Formula  System  Functional  Remark  Result
Cu replacing Co at the Σ5 (310) symmetric tilt boundary about [001] in fluorite-structured CoSi2  substitutional at a Co site 0.2 Å from the GB plane, one solute per 0.89 nm²  r2SCAN  not checked against measurements  segregation energy from a substitutional site in bulk CoSi2 (negative if bound) -0.77 eV
As substituting for Si at the coincidence interface of Si-terminated CoSi2(111) with Si-terminated 3C-SiC(111)  substituting for Si 1.0 Å from the interface plane, one solute atom per 1.10 nm², matched at 9:13 surface cells, rotated by 13.9°, SiC strained by 1.5% and 1.5%  r2SCAN  not checked against measurements; an idealized interface, with no sites tried inside the SiC  segregation energy from a substitutional site in bulk CoSi2 (negative if bound) -0.62 eV
Cl substituting for Co at the coincidence interface of Si-terminated CoSi2(111) with N-terminated wurtzite AlN(000-1)  1.10 nm² of interface per solute atom, surface cell ratio 9:13, relative rotation 13.9°, residual AlN strain 0.7% / 0.7%  r2SCAN  not checked against measurements; an idealized interface, with no sites tried inside the AlN  segregation energy from a substitutional site in bulk CoSi2 (negative if bound) (most stable site) -1.81 eV
substitutional Cl on the Si site at the Si-terminated CoSi2(111)/Ti(0001) coincidence interface  one solute atom per 0.86 nm², with Ti strained -2.2% and -2.2% to fit a 7:12 surface-cell match at 10.9° rotation  RPBE  not checked against measurements; an idealized interface, with no sites tried inside the Ti; the partner has distorted; the interface was relaxed in a higher electronic state; the solute relaxes over 1 Å off that site  segregation energy from a substitutional site in bulk CoSi2 (negative if bound) (most stable site) -1.96 eV
Cu_Si at the CoSi2(111) (Si-terminated)/TaN(0001) (WC-type, Ta-terminated) coincidence interface  0.86 nm² of interface per solute atom, surface cell ratio 7:12, relative rotation 10.9°, residual TaN strain -2.2% / -2.2%  PBEsol  not checked against measurements; an idealized interface, with no sites tried inside the TaN  segregation energy from a substitutional site in bulk CoSi2 (negative if bound) (most stable site) -0.77 eV
P substituting for Co at the coincidence interface of Si-terminated CoSi2(111) with Ru(0001)  one solute atom per 0.86 nm², matched at 7:13 surface cells, rotated by 5.2°, Ru strained by 2% and 2%  RPBE  not checked against measurements; an idealized interface, with no sites tried inside the Ru  segregation energy from a substitutional site in bulk CoSi2 (negative if bound) (most stable site) -0.48 eV
P substituting for Si at the coincidence interface of Si-terminated CoSi2(111) with two sheets of graphene  one solute atom per 1.10 nm², matched at 3:7 surface cells, rotated by 10.9°, graphene strained by 0.1% and 0.1%  rev-vdW-DF2  not checked against measurements; an idealized interface, with no sites tried inside the graphene  segregation energy from a substitutional site in bulk CoSi2 (negative if bound) (most stable site) -0.74 eV
Cl substituting for Si at the coincidence interface of Si-terminated CoSi2(111) with bcc Ta(110)  substituting on the most compressed Si site, one solute atom per 1.22 nm², matched at 5:8 surface cells, rotated by 24.7°, Ta strained by 0.5% and -1.5%  r2SCAN  not checked against measurements; an idealized interface, with no sites tried inside the Ta  segregation energy from a substitutional site in bulk CoSi2 (negative if bound) 0.24 eV
Cl-for-Si substitution at the β-Si3N4(0001)/Si-terminated CoSi2(111) CSL interface  solute at an Si site, 2.3 Å from the interface plane, 0.49 nm² of interface per solute atom, matching 4:1 surface unit cells, rotated 0°, Si3N4 at -1.2% and -1.2% strain  r2SCAN  not checked against measurements; an idealized interface, with no sites tried inside the Si3N4  segregation energy from a substitutional site in bulk CoSi2 (negative if bound) -0.55 eV